When B diffusion along the symmetric tilt grain boundary of hcp Ru with boundary plane (10$\bar{1}$3) and tilt axis [1$\bar{2}$10] is calculated with r²SCAN (remark: this method missed its lab check), the energy difference between substitutional B and the most stable state of B there is 2.07 eV and the interstitial B energy relative to the most stable B site there is 0.00 eV.
When B interface diffusion at the Rh(111) ∥ TaN(0001) CSL interface (WC-type TaN, Ta termination) (periodic interface cell with 16:13 surface cells, 13.9° between the lattices, TaN strain 1.5% × 1.5%) is calculated with RPBE (remark: the same calculation in r2SCAN missed its lab check; an idealized interface), the energy difference between substitutional B and the most stable state of B there is 0.98 eV and the interstitial B energy relative to the most stable B site there is 0.00 eV.
When B diffusion along the Σ17 (530)[001] symmetric tilt grain boundary in bcc Mo is calculated with GGA-PBEsol (remark: the same calculation in r2SCAN missed its lab check), the energy difference between substitutional B and the most stable state of B there is 1.59 eV and the interstitial B energy relative to the most stable B site there is 0.00 eV.
We ran RPBE on B diffusion along the coincidence interface of Rh(111) with Ti-terminated TiN(111) (matched at 16:13 surface cells, rotated by 13.9°, TiN strained by -0.4% and -0.4%) (remark: the same calculation in r2SCAN missed its lab check; an idealized interface) and found that its energy difference between substitutional B and the most stable state of B there is 1.13 eV and its interstitial B energy relative to the most stable B site there is 0.00 eV.
We ran RPBE on B diffusion along the coincidence interface of Mo(001) with TiN(001) (periodic interface cell with 8:9 surface cells, 45° between the lattices, TiN strain -0.7% × -0.7%) (remark: the same calculation in r2SCAN missed its lab check; an idealized interface) and found that its energy difference between substitutional B and the most stable state of B there is 0.00 eV and its interstitial B energy relative to the most stable B site there is 0.06 eV.
When B diffusion along the Σ3 (112)[1-10] symmetric tilt grain boundary in fcc Ir is calculated with RPBE (remark: the same calculation in r2SCAN missed its lab check), the energy difference between substitutional B and the most stable state of B there is 0.96 eV and the interstitial B energy relative to the most stable B site there is 0.00 eV.
When B diffusion along the coincidence interface of Rh(111) with bcc Ta(110) (domain matching at 6:5 surface unit cells, 19.5° twist, Ta carrying strains of -0.4% and -2.4%) is calculated with RPBE (remark: the same calculation in r2SCAN missed its lab check; an idealized interface), the energy difference between substitutional B and the most stable state of B there is 0.94 eV and the interstitial B energy relative to the most stable B site there is 0.00 eV.